Computed values

Compound  Space group  System  Theory  Remark  Result
TaAg3  Pm-3m  -1.5% uniaxial strain along [111]  PET-OMat-S (machine-learned potential)  -  atomic volume 18.1 Å^3/atom
Cr3Ge  Pm-3n  +1% biaxial strain in the (001) plane  PET-OMAD-S (machine-learned potential)  -  strain energy 3.361 meV per atom; average in-plane stress (tensile positive) 4.614 GPa
RhMnBa3O6  C2/c  -  PBE+U  -  lattice constant a 9.692 Å; unit-cell edge length b 10.19 Å; c-axis length 6.974 Å; cell angle beta (conventional cell) 94.70 deg
Co4Nb3Ti  P4/mmm  (001)-plane biaxial strain: -2%  GGA-PBE  -  εzz (z normal to the (001) plane) 2.525 %
chromium mononitride (CrN)  I4/mmm  -  GGA-PBE  doubtful  density of states N(E) averaged over approximately EF ± 0.4 eV 0.538 states/eV per atom
L10 NiCu  P4/mmm  -2.4% biaxial strain in the (001) plane, other dimensions held  GGA-PBEsol  doubtful  density of states N(E) averaged over approximately EF ± 0.2 eV 1.038 states/eV per atom
Hg2PbSSe2  P-3m1  -  r2SCAN+rVV10  -  density of states N(E) averaged over approximately EF ± 0.2 eV 0.140 states/eV per atom
Ca6PSbCl6  P4/mmm  -  GGA-PBEsol  -  atomic volume 27.7 Å^3/atom
Pb3NP  Pm-3m  -  MACE-MPA-0 (machine-learned potential)  -  E_f 0.59 eV/atom
cubic perovskite rubidium lead triiodide  -  -  MACE-MPA-0+D3(BJ) (machine-learned potential)  -  shear modulus (VRH average) 6.41 GPa; VRH-averaged elastic modulus E 17.16 GPa; C11 40.79 GPa; C12 6.19 GPa; C44 2.80 GPa; ν (Hill average) 0.339
Ga4PN2Sb  I-42m  -  PBE+D3(BJ)  -  atomic volume 17.4 Å^3/atom
ZnAg6Si  Pmm2  (001)-plane biaxial strain: +1.5%  GGA-PBE  -  maximum distance from Zn to its first-shell neighbors 2.995 Å; εzz (z normal to the (001) plane) -1.418 %